| Formula | Method | Remark | VBO (KDyS2 relative to NdPdBi) [eV] | CBO (KDyS2 relative to NdPdBi) [eV] |
|---|---|---|---|---|
| R-3m KDyS2(10-14) on F-43m NdPdBi(110) | r²SCAN+rVV10 with HSE06 band edges | 4f levels left out | -2.60 | 0.35 |